First-principles data

[DFT-LDA] ZrSHBr, neutral S-on-Br antisite in a sheet, 48-atom cell: total spin moment ms of the cell = 0.968 μB, maximum atom-resolved spin moment = 0.071 μB